DFT results

Q: What does r²SCAN+rVV10 give for the etch step (*Ge)2GeF2 + Cl2(g) → (*Ge)GeClF2 + *GeCl (Cl2 breaking the Ge-Ge back bond; once the site has reacted with 1 F2) on Ge(111) terminated with one F per outermost Ge atom (simulation cell with a 1.25 nm² cross-section parallel to the surface) (remark: an adsorbed atom starts beneath the surface; other bonds change too)?
A: The change in zero-point energy from the separated reactants to the product is 0.03 eV.